DFT results

rhombohedral Y₂AlCo₃ in No. 166, using the Y₂FeCo₃ cell parameters
functional: DFT-PBEsol
DOS within ~0.2 eV of EF: 1.128 states/eV per atom

trigonal Cu₂AsCl in No. 156
functional: DFT-PBEsol
DOS within ~0.2 eV of EF: 0.386 states/eV per atom
mean carrier speed at the Fermi energy: 4.838 10⁵ m/s

TaS2 in P42/mnm
functional: DFT (r2SCAN)
DOS within ~0.2 eV of EF: 0.450 states/eV per atom

tetragonal Ti₂WAl₂ in No. 127
functional: rev-vdW-DF2
DOS within ~0.2 eV of EF: 0.743 states/eV per atom

CuHfF6 in R-3m, on the lattice of MnHfF6
functional: DFT-PBEsol
DOS within ~0.2 eV of EF: 0.899 states/eV per atom

cubic Pd₇Tl in No. 225, using the Pd₇Al cell parameters
functional: DFT (LDA)
DOS within ~0.2 eV of EF: 1.265 states/eV per atom

cubic potassium hexaboride in No. 221
functional: DFT-PBEsol
DOS within ~0.2 eV of EF: 0.255 states/eV per atom
arithmetic mean of the Voigt and Reuss shear moduli: 102.1 GPa
E_Hill: 245.5 GPa
C11: 335.1 GPa
C12: 38.72 GPa
C44: 79.25 GPa

hexagonal TaNbC₂ in No. 187
functional: DFT (r2SCAN)
DOS within ~0.2 eV of EF: 0.351 states/eV per atom

tetragonal MgCoSn in No. 129, using the MgCoGe cell parameters
functional: WC
DOS within ~0.2 eV of EF: 0.460 states/eV per atom

tetragonal Ta₂NbGa₂ in No. 127
functional: DFT (r2SCAN)
DOS within ~0.2 eV of EF: 0.316 states/eV per atom
arithmetic mean of the Voigt and Reuss shear moduli: 113.9 GPa
E_Hill: 285.5 GPa
C11: 329.9 GPa
C12: 126.3 GPa
C13: 133.3 GPa

Cr6PdGa in Pm-3
functional: LAK
remark: doubtful: a missing or small moment may come from starting with too little spin, or none
DOS within ~0.2 eV of EF: 0.947 states/eV per atom

tetragonal Y₄Rh₃Pt in No. 123
functional: optB88-vdW
DOS within ~0.2 eV of EF: 0.520 states/eV per atom

Cr3C2 in Cmcm, +3% biaxial strain in the (001) plane, other dimensions held
functional: HSE12
DOS within ~0.2 eV of EF: 0.400 states/eV per atom

orthorhombic Sc₂MnNi₃ in No. 65, uniaxial strain ∥ [001]: +1.6%, transverse dimensions constant
functional: DFT (r2SCAN)
DOS within ~0.2 eV of EF: 0.693 states/eV per atom
spin polarization ratio near the Fermi energy: -26.38 %
maximum atom-resolved spin moment: 3.783 Bohr magnetons

HfPt2Se3Te3 in P3m1
functional: r2SCAN+D3(BJ)
DOS within ~0.2 eV of EF: 0.222 states/eV per atom
arithmetic mean of the Voigt and Reuss shear moduli: 27.55 GPa
E_Hill: 67.36 GPa
C11: 133.3 GPa
C12: 36.01 GPa
C13: 21.64 GPa

CrCo4Ga3 in P4/mmm
functional: HISS
DOS within ~0.2 eV of EF: 0.353 states/eV per atom
spin polarization ratio near the Fermi energy: -36.91 %
maximum atom-resolved spin moment: 2.437 Bohr magnetons

orthorhombic Rh₃Au in No. 65
functional: LAK
DOS within ~0.2 eV of EF: 1.548 states/eV per atom
mean carrier speed at the Fermi energy: 3.312 10⁵ m/s

rhombohedral FeNbO₃ in No. 167
functional: DFT (r2SCAN)
DOS within ~0.2 eV of EF: 0.592 states/eV per atom
spin polarization ratio near the Fermi energy: -99.90 %
maximum atom-resolved spin moment: 3.432 Bohr magnetons

rhombohedral W₂RuAl₃ in No. 166
functional: DFT (r2SCAN)
DOS within ~0.2 eV of EF: 0.467 states/eV per atom

Co2BiO6 in P-31m
functional: r2SCAN+rVV10
DOS within ~0.2 eV of EF: 0.533 states/eV per atom
spin polarization ratio near the Fermi energy: -73.16 %
maximum atom-resolved spin moment: 0.444 Bohr magnetons

La2Ni4AuSi3 in P-4m2
functional: WC
DOS within ~0.2 eV of EF: 0.697 states/eV per atom

tetragonal Fe₄Pt in No. 87
functional: DFT-PBEsol
DOS within ~0.2 eV of EF: 0.752 states/eV per atom
spin polarization ratio near the Fermi energy: -31.87 %
maximum atom-resolved spin moment: 2.604 Bohr magnetons
magneto-crystalline anisotropy energy per atom (positive values indicate an easy axis): -0.320 meV atom⁻¹
MCA energy density (+ easy axis, − easy plane): -4.229 MJ/m³
orbital contribution to the magnetic moment of the most magnetic element: 0.053 Bohr magnetons

Nb4Cu in Fmmm
functional: DFT-PBEsol
DOS within ~0.2 eV of EF: 0.882 states/eV per atom

tetragonal TiMn₂In in No. 123, using the TiMn₂Al cell parameters
functional: rSCAN
remark: doubtful
DOS within ~0.2 eV of EF: 0.341 states/eV per atom
mean carrier speed at the Fermi energy: 2.854 10⁵ m/s
spin polarization ratio near the Fermi energy: -49.29 %
maximum atom-resolved spin moment: 2.184 Bohr magnetons

trigonal YScAu₂Si₂ in No. 156, external pressure of 12 GPa
functional: rSCAN
DOS within ~0.2 eV of EF: 0.338 states/eV per atom

monoclinic HfZr₂S₃Te₃ in No. 8
functional: rev-vdW-DF2
DOS within ~0.2 eV of EF: 0.181 states/eV per atom

rhombohedral HgCdSTe in No. 160, using the HgZnSTe cell parameters
functional: DFT (r2SCAN)
DOS within ~0.2 eV of EF: 0.039 states/eV per atom

hexagonal Ru₃GaGe₂ in No. 191
functional: HSE03
remark: doubtful
DOS within ~0.2 eV of EF: 0.645 states/eV per atom

trigonal Co₈RuIr in No. 156
functional: DFT-PBEsol
DOS within ~0.2 eV of EF: 1.049 states/eV per atom
spin polarization ratio near the Fermi energy: -20.43 %
maximum atom-resolved spin moment: 1.623 Bohr magnetons

MoRu2Al6 in Fmmm
functional: DFT-PBEsol
DOS within ~0.2 eV of EF: 0.695 states/eV per atom

tetragonal Zr₂PdCu in No. 123
functional: hybrid DFT (HSE06)
DOS within ~0.2 eV of EF: 0.639 states/eV per atom
mean carrier speed at the Fermi energy: 4.471 10⁵ m/s

ScRhSnAl4 in P4/mmm, +1% biaxial strain in the (100) plane, other dimensions held
functional: r2SCAN+SOC
DOS within ~0.2 eV of EF: 0.306 states/eV per atom